| Formula | Space group | Method | Remark | Energy of mixing from GaBN2 and GaBAs2 in the P3m1 structure [meV/atom] |
|---|---|---|---|---|
| trigonal Ga₃B₃As₅N | P31m, #157 | LDA | doubtful: it includes the strain energy of another functional's geometry | -44.24 |
| monoclinic Ga₃B₃As₂N₄ | Cm, #8 | PBEsol | doubtful: the cell and its end members may not have kept one structure | 255.8 |